Computed values

Br3Cl2F3 in P1 by DD-r2SCANH with spin-orbit coupling → calculated band gap 4.2 eV
Bi2CdS4 in C2/m by HSE06 → calculated band gap 2.1 eV
F7KRb2Zn2 in I4/mmm by r2SCAN+rVV10 → calculated band gap 4.9 eV
Li2MgN2Zn in R3m by r2SCAN+rVV10 → calculated band gap 1.9 eV
CuLi2O4Ta in P2/c by r2SCAN → calculated band gap 2.0 eV
cubic Na3Sb in Fm-3m by HSE06 → calculated band gap 1.1 eV; vs experiment: Na3Sb (hexagonal, P63/mmc): band gap 1.1 eV (n-type photocathode)
Ba9O24P4V2 in P-3m1 by HSE06 → calculated band gap 5.5 eV
Hg2KO4Sc in C2/m by HSE06 → calculated band gap 3.2 eV